First-principles data

crystal  space group  method  net magnetic moment μ [Bohr magnetons per atom]
V3FeO6  R3  BEEF-vdW  0.83
L12 VNi3  -  HSE06  0.28